Calculated properties

## Ag8 Li2 Mg5 Pb5 S20(201) surface (C2)
r2SCAN+rVV10 results
ionization potential: 5.38 eV

## Tl2S3 (R-3m), (0001) surface
r2SCAN+rVV10 results
ionization potential: 6.69 eV

## V2TeO7 (Pca21), (010) surface
DFT-r2SCAN results
ionization potential: 8.13 eV

## Al3 C3 Sc1(10-12) surface (P6_3/mmc)
r2SCAN+rVV10 results
ionization potential: 4.52 eV

## Ge1 O7 V2(001) surface (P-42_1m)
DFT-r2SCAN results
ionization potential: 8.77 eV

## Ge4 Hg10 Pb1 Te20(120) surface (I-4)
DFT-r2SCAN results
ionization potential: 4.97 eV

## Na3 O4 Ta1(010) surface (Pmn2_1)
DFT-r2SCAN results
ionization potential: 5.39 eV

## Ce3 Gd1 Mn1 Rb7 S12(10-2) surface (C2)
r2SCAN+rVV10 results
ionization potential: 4.10 eV